When the transition state of the gas-phase addition WOF4 + HF → W(OH)F5 (singlet path) is calculated with ωB97X-V, the d(H–F) of the breaking bond is 1.17 Å, the Mayer bond order of the breaking H–F bond is 0.46, the r(W–F) for the bond being formed is 2.13 Å, the Mayer's bond order for the nascent tungsten-fluorine bond is 0.51, the r(H–O) for the bond being formed is 1.22 Å and the Mayer's bond order for the nascent hydrogen-oxygen bond is 0.45.